Computed values

transition-state theory on r2SCAN+rVV10 predicts that tricarbonyl(trimethylenemethane)ruthenium adsorbed on a full inhibitor layer of methanesulfonic acid (bound by MeSO3H + OH* → CH3SO3* + H2O; 3.4 per nm²), less one molecule per cell, on amorphous SiO2 surface with an OH density of 4.1 nm⁻² (surface cell area 1.45 nm², p = 10 Pa) (remark: not checked against measurements; one patch of a glass that a learned potential made; the slab has a lower form; with estimated vibrations) has a log₁₀ of the equilibrium fractional surface coverage of the undissociated molecule at 250 °C, reactions excluded of -6.4.